{"compound": "cubic Y2O3", "space_group": "Ia-3", "system": "Cu on Y's site, charge -1, spin 1/2, on the Y site with 6 O at a mean 2.28 Å, about C1 symmetry, nucleus: Y with 6 O at 2.24 to 2.37 Å, 4.06 Å from the atom with the most spin", "method": "HSE06", "remark": "hardly checked against measurements for such a metal; the isotropic part lacks core polarization", "principal ⁸⁹Y hyperfine value (smallest in size) [MHz]": -1.19, "principal ⁸⁹Y hyperfine value (middle in size) [MHz]": -1.20, "principal ⁸⁹Y hyperfine value (largest in size) [MHz]": -2.00}